Relaxed structures from a DFT study of interstitial O near the interface of amorphous HfO2 on amorphous InGa3Zn2O8

They can include metastable forms and reference structures, such as a clean host or a free molecule. Learned potentials proposed many of the starting structures, and made any amorphous part.

A periodic cell (Ga60Hf80In20O321Zn40, charge +2, net moment 2 μB), relaxed in HSE06:
521
Lattice="11 11 0 -11 11 0 0 0 25.96" pbc="T T T"
O -4.718 8.407 0.004
O 6.221 8.43 0.025
Ga 0.85 4.805 0.187
Ga 0.858 15.869 0.182
O 0.625 1.329 0.408
O 0.636 12.351 0.402
Ga 1.784 9.342 0.568
Ga -9.192 9.385 0.583
O 4.495 5.741 0.741
O -6.664 10.993 0.671
O 4.255 10.989 0.662
O 4.509 16.743 0.745
O -0.728 5.809 0.94
O 0.478 8.069 0.858
O -7.56 8.468 0.92
O 3.419 8.456 0.915
O -0.726 16.871 0.933
O 0.448 19.153 0.864
Zn -6.217 12.892 1.02
Zn 4.763 12.888 0.993
In -1.262 2.431 1.099
In -1.245 13.462 1.117
O -3.266 9.974 1.278
O 7.711 9.965 1.296
O 1.824 5.504 1.658
O -3.816 5.844 1.696
Zn -3.691 11.854 1.687
Zn 7.289 11.853 1.695
O 1.821 16.546 1.656
O -3.828 16.867 1.716
Zn -3.913 7.962 1.764
Zn 7.063 7.983 1.779
In -1.207 9.804 1.822
In 9.788 9.81 1.821
O 1.038 10.373 1.945
O -9.938 10.397 1.972
Ga -6.485 9.786 2.104
Ga 4.485 9.777 2.092
Ga 1.408 12.303 2.141
O -4.762 13.633 2.148
O 6.214 13.621 2.146
Zn -5.29 15.582 2.1
Zn 5.703 15.58 2.092
Ga -9.593 12.309 2.152
O -7.84 13.033 2.197
O 3.153 13.042 2.183
Ga 0.512 6.761 2.265
O -1.987 7.779 2.341
Ga 0.504 17.803 2.262
O -1.997 18.794 2.348
O 0.592 3.043 2.388
O 0.599 14.052 2.386
O -2.102 3.721 2.547
Ga -2.111 5.608 2.537
In 3.46 6.766 2.462
O -1.646 11.865 2.463
O 9.339 11.858 2.463
Ga -2.114 16.646 2.545
In 3.461 17.783 2.461
O -2.084 14.757 2.56
Zn 2.625 3.851 2.707
Zn 2.615 14.859 2.7
O -5.771 8.086 2.853
O 5.208 8.088 2.858
O -5.213 11.064 2.978
O 5.766 11.057 2.97
O 1.715 7.848 3.146
O 1.72 18.873 3.141
O 4.226 4.916 3.38
O 4.219 15.931 3.375
O -0.414 5.795 3.547
O -7.64 10.172 3.49
O 3.336 10.179 3.477
O -0.41 16.821 3.54
Zn -3.432 13.881 3.624
Zn 7.549 13.873 3.625
Ga -9.481 9.679 3.732
Ga 1.505 9.658 3.719
Zn -6.951 12.016 3.721
Zn 4.051 12.023 3.699
Ga 0.163 4.074 3.888
Ga 0.148 15.094 3.873
O -0.71 9.646 3.971
O -0.713 20.664 3.968
O -9.831 11.784 4.094
O 1.166 11.77 4.059
O -2.823 6.062 4.294
O -2.816 17.083 4.305
In -1.962 7.968 4.481
Ga -4.245 10.674 4.463
Ga 6.737 10.675 4.461
In -0.915 11.804 4.484
In 10.081 11.802 4.497
In -1.963 18.993 4.487
O 1.893 4.285 4.574
O 1.882 15.299 4.562
Ga -5.551 7.903 4.702
Ga 5.44 7.898 4.707
O -3.905 8.91 4.686
O 7.081 8.912 4.683
O 3.469 6.913 4.87
O -2.972 11.995 4.918
O 8.014 11.997 4.925
O 3.467 17.925 4.883
O -0.756 2.973 5.035
O -0.746 13.973 5.02
O -4.386 14.586 5.094
O 6.603 14.59 5.096
Ga 3.457 5.073 5.165
Ga 3.441 16.082 5.153
O -7.316 12.968 5.294
O 3.678 13 5.257
Ga -3.791 16.22 5.549
Ga -3.797 5.22 5.554
O 1.602 9.322 5.574
O 1.609 20.343 5.584
O -5.107 6.473 5.724
O 5.878 6.453 5.71
O -5.121 11.286 5.959
O 5.858 11.275 5.962
In -9.11 12.296 6.03
In 1.892 12.292 5.978
Ga 2.755 8.049 6.096
Ga 2.767 19.074 6.108
Zn -5.933 13.934 6.159
Zn 5.061 13.931 6.157
O -6.426 8.739 6.315
O 4.564 8.717 6.331
O -1.293 7.925 6.444
O -1.27 18.956 6.433
O -0.196 11.338 6.533
O -0.208 0.364 6.567
Zn -0.006 9.339 6.656
Ga -3.537 12.171 6.736
Ga 7.432 12.156 6.745
Zn 0.017 20.365 6.692
Ga -0.572 3.425 6.799
O 4.073 4.551 6.842
Ga -0.568 14.445 6.781
O 4.057 15.559 6.831
Ga -6.269 10.429 7.07
Ga 4.729 10.41 7.09
O -0.449 16.205 7.202
O 1.033 2.679 7.332
O -3.089 5.235 7.284
O -0.499 5.175 7.281
O 3.019 11.058 7.349
O 1.022 13.649 7.301
O -3.066 16.228 7.264
Zn 5.642 7.248 7.41
Zn -5.336 7.298 7.409
O -7.975 11.047 7.402
O -1.932 13.35 7.517
O -1.934 2.37 7.578
Ga -1.902 6.649 7.612
O -4.684 13.361 7.572
O 6.305 13.362 7.576
Ga -1.883 17.653 7.572
O 2.045 7.431 7.669
O 2.062 18.504 7.706
O -2.705 10.818 7.781
O 8.284 10.815 7.764
Ga -1.087 11.7 8.149
Zn 0.931 5.896 8.203
O -3.608 7.705 8.248
O 7.395 7.69 8.179
Ga 9.889 11.691 8.196
Zn 0.928 16.976 8.181
O 0.4 9.817 8.648
O -5.249 10.425 8.584
O 5.758 10.442 8.599
In -3.332 3.656 8.683
In -3.316 14.644 8.675
Ga 4.234 15.73 8.738
O 0.431 20.86 8.674
Ga 4.202 4.674 8.777
Ga 7.429 9.449 8.799
Ga -3.571 9.481 8.837
Ga 2.193 10.356 8.839
O -6.459 6.733 8.886
O 4.552 6.652 8.907
Ga -8.793 10.414 8.926
Zn 1.881 13.652 8.934
Zn 1.735 2.706 9.052
Zn -5.511 12.495 9.13
O -0.753 17.98 9.131
O -0.84 6.937 9.211
Zn 5.466 12.577 9.196
O -7.252 13.89 9.154
O 3.813 13.941 9.181
Ga 2.84 7.405 9.4
Ga 2.842 18.459 9.443
O 2.339 5.478 9.544
O 3.455 9.193 9.494
O -4.993 15.609 9.626
O 5.998 15.707 9.566
O 2.377 16.534 9.554
O -7.58 9.24 9.674
O 1.979 11.792 9.935
Ga -0.293 8.68 9.974
O -9.043 11.844 10.018
O 9.901 12.037 10.033
O -1.023 12.074 9.987
Ga -0.285 19.738 9.99
O -2.074 9.414 10.127
O 8.935 9.403 10.064
O -3.806 13.026 10.068
O 7.15 13.133 10.113
O -1.874 15.197 10.087
In 6.335 6.635 10.187
In -4.706 6.701 10.199
O 6.396 8.839 10.437
O -2.171 4.224 10.455
O -4.604 8.893 10.494
Ga -1.414 16.898 10.54
O 1.359 7.835 10.566
Ga 4.841 9.91 10.608
O 1.308 18.824 10.63
O 0.992 3.241 10.74
Ga -1.48 5.915 10.682
Ga -6.153 9.935 10.731
O 1.245 14.212 10.676
O 4.808 11.728 10.782
O -6.132 11.753 10.78
Ga -2.596 11.994 11.006
Ga 8.298 12.011 10.993
O -2.791 17.939 11.035
Zn 0.535 11.326 11.063
Zn 0.472 0.518 11.164
O -2.88 6.926 11.183
In 3.298 13.027 11.223
In -7.629 13.061 11.184
Ga 1.764 4.887 11.346
Ga 1.86 15.92 11.294
Ga -3.073 8.855 11.647
Ga 7.934 8.892 11.585
In -0.621 14.073 11.603
Zn -4.11 14.155 11.639
Zn 7.265 14.544 11.6
O 3.424 4.088 11.656
O -0.059 5.448 11.722
O -0.086 16.295 11.687
O 0.065 9.538 11.795
O 3.453 15.034 11.798
O 0.051 20.62 11.836
O 5.232 6.539 11.94
O -5.947 6.691 11.895
In -0.711 3.18 12.086
O -3.299 10.808 12.219
O 7.661 10.764 12.17
O 4.43 9.317 12.292
O -2.444 13.342 12.323
Ga 1.16 8.039 12.462
O -6.423 9.489 12.479
O 8.401 13.148 12.503
Ga 4.709 16.062 12.548
Ga 1.077 19.054 12.505
Ga 4.676 4.973 12.594
O -0.05 12.16 12.698
O 2.1 6.365 12.819
O -2.94 16.021 12.811
O 2.074 17.273 12.803
O 0.069 1.33 12.902
O -8.134 12.047 12.919
O 2.778 11.979 12.934
O 6.223 15.159 13.016
Zn 5.67 8.08 13.124
O -5.241 14.563 13.059
Zn -5.342 8.068 13.212
O 1.227 3.814 13.345
O 7.57 8.366 13.268
O -3.441 8.364 13.354
Zn -0.645 10.358 13.401
Zn 10.33 10.48 13.418
O 0.797 14.556 13.363
O -0.399 7.5 13.477
O -3.571 16.732 13.523
O -0.415 18.386 13.469
Zn 3.456 10.23 13.574
Zn -7.662 10.266 13.612
O -1.321 4.261 13.823
Hf 0.249 16.455 13.821
Hf 0.225 5.592 13.9
O 2.105 8.647 14.037
O 2.119 19.57 14.03
Hf 1.71 2.101 14.105
Hf 7.41 11.821 14.089
Hf 1.381 12.784 14.106
Hf -3.693 11.535 14.164
O 4.306 5.271 14.407
O 4.219 16.179 14.398
Zn -2.088 18.655 14.421
Zn -2.051 7.651 14.496
Hf 3.192 6.942 14.687
O -2.062 10.499 14.715
O 8.859 10.663 14.716
O 5.714 13.055 14.733
Hf 3.126 17.874 14.703
O 4.932 7.969 14.918
O -5.35 12.676 14.947
O -1.344 16.157 14.899
O -6.09 7.79 14.995
O 0.55 10.845 15.029
Hf 5.713 15.031 15.083
O 0.338 21.486 15.073
O -2.595 12.916 15.243
Hf -5.751 14.652 15.228
O -4.81 10.31 15.309
O 6.101 10.629 15.26
O 8.561 13.118 15.331
O 1.66 5.743 15.366
O -7.853 13.834 15.44
O 1.526 16.684 15.361
O -7.932 10.632 15.496
O 3.308 10.557 15.488
O 2.864 13.382 15.478
O -3.699 5.044 15.681
O -0.898 5.924 15.682
O 0.668 1.892 15.815
Hf -1.873 4.094 15.812
O 0.21 13.24 15.754
O -3.946 15.505 15.793
Hf 1.601 9.429 16.132
Hf -1.097 11.736 16.064
Hf 9.985 11.752 16.095
Hf 4.555 11.988 16.082
Hf -2.047 14.739 16.059
O -3.046 18.812 16.075
O -2.951 7.831 16.168
Hf 1.484 20.374 16.187
Hf 6.15 8.827 16.391
Hf -6.293 11.458 16.358
Hf -4.799 8.585 16.466
O 2.759 7.711 16.592
O 2.651 18.57 16.621
O -0.12 18.831 16.664
O 0.025 8.111 16.758
O -0.018 3.964 16.991
Hf 0.674 6.167 17.094
Hf 1.748 13.96 17.129
O 5.381 14.893 17.072
O -0.052 15.22 17.094
Hf 1.915 2.944 17.172
O -5.862 14.923 17.244
Hf 0.868 17.174 17.265
O 5.491 7.107 17.515
O 10.153 10.248 17.482
O -1.031 10.362 17.518
O -6.214 9.669 17.571
O 5.859 12.139 17.605
O -2.531 4.152 17.747
O -5.511 7.069 17.654
O -4.93 12.101 17.712
Hf -1.921 19.37 17.727
Hf -1.871 8.427 17.824
O 7.481 9.637 17.847
O 2.082 10.167 17.838
O -7.468 12.646 17.795
O -1.521 12.923 17.761
Hf -4.276 16.47 17.82
O -1.405 1.696 17.887
Hf -4.12 5.463 17.893
O 4.937 9.607 17.927
O -8.904 9.963 17.945
O 3.416 12.857 17.88
O -2.546 15.313 17.863
O 2.158 4.789 18.01
O -3.618 9.499 18.037
O 2.233 15.748 18.069
Hf 3.709 7.979 18.445
Hf -7.329 8.01 18.464
O 0.938 12.763 18.543
O 1.149 1.781 18.637
O -2.758 6.735 18.705
O -2.807 17.784 18.688
Hf 5.206 13.753 18.833
Hf -0.88 3.525 18.898
O -0.242 5.655 18.897
Hf -5.742 13.705 18.883
O 1.676 7.445 18.984
Hf -0.875 14.686 18.984
O -0.2 16.735 19.013
O 1.677 18.416 18.994
Hf 6.366 10.864 19.183
Hf -0.866 11.503 19.183
Hf 10.052 11.274 19.26
Hf -8.325 11.429 19.329
Hf 2.643 11.459 19.32
Hf -4.443 10.94 19.35
O -4.841 15.597 19.526
O 6.137 15.596 19.514
O -0.865 19.383 19.529
O -0.856 8.31 19.577
O 3.867 6.348 19.657
O 3.835 17.369 19.71
O 6.869 12.993 19.782
Hf 1.784 5.558 19.931
O -4.04 13.016 19.868
O -7.591 9.344 20.047
O -6.344 11.864 19.98
O 4.577 11.89 19.967
Hf 1.812 16.549 20.042
O 3.219 9.377 20.062
O 0.74 10.736 20.139
O 8.317 10.721 20.077
O -2.514 10.771 20.129
O -10.21 10.711 20.189
O 0.746 3.837 20.349
O -2.088 4.402 20.289
O -1.077 1.952 20.428
O -1.12 13.086 20.435
O 0.782 14.838 20.375
O -2.078 15.518 20.364
Hf -1.522 6.396 20.47
Hf 0.958 8.717 20.522
O -6.837 14.376 20.466
O 4.138 14.416 20.467
Hf -1.572 17.505 20.485
Hf 0.924 19.712 20.53
O 6.085 9.721 20.908
O -4.775 9.736 20.979
O 2.324 12.551 21.131
Hf 4.725 5.279 21.232
O -8.601 12.494 21.154
Hf 7.528 14.235 21.236
O 0.422 6.713 21.267
O -2.895 7.631 21.338
Hf -3.438 14.297 21.293
Hf 4.742 16.281 21.253
O 0.417 17.765 21.315
O -2.991 18.679 21.327
Hf 0.593 2.192 21.509
Hf 0.533 13.219 21.587
O 2.665 5.554 21.752
Hf -2.79 9.574 21.828
Hf 8.023 9.615 21.801
O 2.674 16.593 21.837
Hf -6.57 9.03 21.884
Hf 4.328 9.019 21.876
O -0.777 20.43 21.905
O -4.362 4.888 22.018
O -5.69 7.16 22.014
O 5.244 7.161 22.016
O -0.643 9.401 21.967
Hf 4.166 12.984 22.03
O -4.382 15.922 22.042
O 2.271 8.386 22.134
Hf -6.793 12.978 22.061
O 2.298 19.447 22.108
O -1.859 5.681 22.508
O -6.711 10.941 22.546
O 4.196 10.939 22.528
O 6.176 13.121 22.488
O -4.78 13.163 22.526
O -1.887 16.777 22.546
O -2.348 2.763 22.87
O -2.296 13.818 22.904
O -6.77 14.953 22.933
O 4.235 14.952 22.932
Hf -3.749 6.665 22.971
Hf -3.8 17.696 22.991
O 0.489 3.381 23.113
Hf 1.622 6.711 23.089
O 0.484 14.453 23.138
Hf 1.648 17.81 23.128
O 0.431 0.879 23.238
O 0.434 11.92 23.266
O -3.805 8.711 23.456
O 7.088 8.737 23.463
O -2.254 10.701 23.493
O 8.623 10.741 23.459
Hf -0.402 21.137 23.71
Hf -1.314 4.264 23.803
Hf -0.258 10.1 23.788
Hf -1.321 15.353 23.837
O 0.38 8.151 24.008
O -6.723 8.9 24.02
O 4.217 8.905 24.019
O -7.811 12.684 24.02
O 3.151 12.694 24.026
O 0.352 19.24 23.99
O 3.086 6.329 24.42
Hf -3.899 13.236 24.425
Hf 7.08 13.203 24.386
O 0.29 5.732 24.497
O -5.217 5.962 24.479
O 5.772 5.976 24.489
O 0.296 16.81 24.502
O 3.095 17.371 24.451
Hf -7.035 10.839 24.583
Hf 3.908 10.841 24.568
Hf 1.283 2.118 24.682
O -4.868 11.316 24.698
O 6.048 11.312 24.692
Hf 1.268 13.189 24.696
Hf 4.128 4.476 24.817
O -2.573 6.691 24.761
Hf 4.143 15.493 24.814
O -2.599 17.759 24.79
O -2.971 3.944 24.976
O -9.016 10.334 25.006
O 1.879 10.277 24.961
O -2.976 15.006 24.986
Hf -3.467 9.93 25.121
Hf 7.467 9.944 25.142
Hf -0.806 7.309 25.402
Hf -6.361 7.455 25.39
Hf 4.599 7.453 25.374
O -5.575 14.01 25.423
O 5.416 14.009 25.408
Hf -0.823 18.375 25.399
O -0.336 3.452 25.509
O 2.319 3.782 25.477
O -1.36 9.395 25.505
O -0.334 14.514 25.53
O 2.323 14.83 25.48
O -1.423 20.437 25.473
Zn -3.76 5.478 25.795
Zn -3.777 16.528 25.814
O 8.191 12.317 25.871
O -2.761 12.378 25.895
